First-principles data

[HSE06 hybrid DFT] Cu4ZnCdSn2S8 [C2]: energy of mixing from Cu2ZnSnS4 and Cu2CdSnS4 in the I-4 structure = 3.688 meV/atom